Calculated properties

According to r2SCAN+rVV10, Al₂Se₃ (aluminum selenide) (Imm2, No. 44) has a hole mass (along a) of 0.37 m_e, a hole mass (along c) of 3.1 m_e and a hole mass (along b) of 3.4 m_e. At the DFT (r2SCAN) level, Ag2 O10 P2 U1 (C2/m, No. 12) shows an energy above hull of 0.0 meV/atom, a cohesive energy of 5.14 eV/atom, a density of 5.09 g/cm³ and a formation energy with spin-orbit coupling of -2.054 eV/atom. At the DFT (r2SCAN) level, ZrMnFeSi2 (I-4m2) shows a site moments (Mn) of 2.75 μB, a site moments (Fe) of 2.21 μB and a site moments (Si) of -0.06 μB. At the DFT (r2SCAN) level, Al5 Cu2 Zr1 (I4/mmm, No. 139) shows an interband ε2 (0.5 eV) of 33, an interband ε2 (0.75 eV) of 23, an interband ε2 (1 eV) of 30, an interband ε2 (1.25 eV) of 30, an interband ε2 (1.5 eV) of 30 and an interband ε2 (2 eV) of 25. At the r2SCAN+rVV10 level, As1 Au2 Bi1 Sr2 (P6̄m2, No. 187) shows a density of 8.76 g/cm³. According to DFT (r2SCAN), Ir3 Zn5 (Cmmm, No. 65) has a width of hyperbolic range of 0.00 eV and a mean interband ε2 from 800 to 2500 nm of 37. At the DFT (r2SCAN) level, Cr1 Fe1 Ga2 Rh4 (P4/mmm, No. 123) shows a mean Bader charge (Cr) of 0.96 e, a mean Bader charge (Fe) of 0.76 e, a mean Bader charge (Rh) of -0.70 e and a mean Bader charge (Ga) of 0.54 e. At the DFT (r2SCAN) level, SrYRu2Si2 (P4mm) shows a field gradient Vzz (Sr) of -5.02 ×10²¹ V/m², a field gradient's asymmetry (Sr) of 0.00, a quadrupole coupling size (Sr) of 37.0 MHz, a highest NQR line (Sr) of 6.17 MHz, a field gradient Vzz (Y) of 0.32 ×10²¹ V/m² and a field gradient's asymmetry (Y) of 0.00.